Calculations on H2 adsorbed on Si(100)-(2×1), with one H on each dimer atom, carrying the product of Mo(MeCp)(CO)2(NO) → Mo(MeCp)(CO)(NO)* + CO (1.18 nm² cell) with HSE06-D3(BJ)//r2SCAN+rVV10 (remark: not checked against measurements) yield a molecular adsorption energy (negative if bound) of -0.08 eV.
Calculations on the reaction Hf(NMe2)4 → C8H23HfN4* + H* (by C-H scission; Hf(NMe2)4 = tetrakis(dimethylamido)hafnium) at a full inhibitor layer of acetone (bound by acetone → C3H5O* + ½ H2; 4.7 per nm²), less one molecule per cell, on bare W(110) (1.48 nm² cell, gas at 10 Pa) with transition-state theory on rev-vdW-DF2//r2SCAN+rVV10 (remark: not checked against measurements; assumes that the H is carried off; with estimated vibrations) yield a log₁₀ of the net reaction rate per surface site (s⁻¹) at 150 °C, side reactions ignored of -5.5, a log₁₀ of the net reaction rate per surface site (s⁻¹) at 250 °C, side reactions ignored of -5.8 and a log₁₀ of the net reaction rate per surface site (s⁻¹) at 350 °C, side reactions ignored of -5.9.
Calculations on MoCl5 adsorbed on a full inhibitor layer of acetic acid (bound by AcOH + OH* → C2H3O2* + H2O; 3.4 per nm²), less one molecule per cell, on model native oxide of W: a-WO3, 4.1 OH nm⁻² (at a gas pressure of 10 Pa, in a 1.46 nm² simulation cell) with transition-state theory on rev-vdW-DF2//r2SCAN+rVV10 (remark: not checked against measurements; one patch of a glass that a learned potential made; with estimated vibrations) yield a log10(θ) at adsorption-desorption equilibrium for the intact molecule, 400 °C, reactions ignored of -6.9.
Calculations on HfCl4 adsorbed on a full inhibitor layer of phenol (bound by phenol + OH* → C6H5O* + H2O; 4.1 per nm²) on a-SiO2 with a surface OH coverage of 4.1 per nm² (at a gas pressure of 10 Pa, in a 1.45 nm² simulation cell) with transition-state theory on r2SCAN+rVV10 (remark: not checked against measurements; one patch of a glass that a learned potential made; the slab has a lower form; with estimated vibrations) yield a log10(θ) at adsorption-desorption equilibrium for the intact molecule, 250 °C, reactions ignored of -8.2.
Calculations on the reaction Hf(NMe2)4 → Hf(NMe2)3* + NMe2* (Hf(NMe2)4 = tetrakis(dimethylamido)hafnium) at a full inhibitor layer of 1-octanethiol (bound by OctSH → C8H17S* + ½ H2; 5.7 per nm²) on bare Ru(0001) slab (cell footprint 1.57 nm²) with optB88-vdW//r2SCAN+rVV10 (remark: not checked against measurements; from a constrained structure, not a true saddle) yield a TS energy relative to separated reactants of 9.87 eV, a transition-state energy relative to the adsorbed state of 10.57 eV and an inhibitor-induced shift in transition-state energy (inhibited minus uninhibited surface, each at its best site) of 12.43 eV.
Calculations on the reaction Mn(EtCp)2 → C14H17Mn* + H* (by C-H scission, on the surface's metal atoms; Mn(EtCp)2 = bis(ethylcyclopentadienyl)manganese) on bare TiN(100) slab (at a gas pressure of 10 Pa, in a 1.16 nm² simulation cell) with transition-state theory on optB88-vdW//r2SCAN+rVV10 (remark: r2SCAN+rVV10 missed its lab check on sticking probabilities; crowded by its periodic images; the gas's spin state is unsure; with estimated vibrations) yield a log10 of the reactive sticking probability at 250 °C of 0.0.
Calculations on the reaction O-H* + RuCp2 → O-Ru(C5H5)* + CpH (RuCp2 = bis(cyclopentadienyl)ruthenium) on surface-hydroxylated (-111)-oriented monoclinic HfO2 carrying 2.3 terminally bound and 2.3 bridged OH per nm² (cell footprint 1.31 nm²) with r2SCAN+rVV10 (remark: the reference surface relaxed to a lower form) yield a dTS(H–C) of the bond formed in the reaction of 1.13 Å, a dTS(Ru–O) of the bond formed in the reaction of 2.94 Å, a dTS(O–H) of the bond cleaved in the reaction of 1.85 Å and a lower bound on the saddle-point imaginary frequency of 89 cm-1.
With r2SCAN+rVV10, we obtain for tetrakis(dimethylamido)hafnium adsorbed on a full inhibitor layer of (dimethylamino)trimethylsilane (bound by SiMe3(NMe2) → SiMe3(NMe2)*; 0.9 per nm²) on fluorine-functionalized amorphous Al2O3 at a coverage of 7.2 F/nm² (cell footprint 1.11 nm²) (remark: not checked against measurements; crowded by its periodic images; includes a rearrangement of the surface; one patch of a glass that a learned potential made; the slab has a lower form) a molecular adsorption energy (negative if bound) of -1.16 eV.